Computed values

formula; system; functional; Cu–N bond length in the adsorbate [Å]; largest C-N bond length inside the adsorbate [Å]
Cu(dmap) adsorbed on Al/Cu-terminated η2-CuAl(001) (axes b < c < a); dmap: 1-dimethylamino-2-propoxide; rev-vdW-DF2; 2.13; 1.48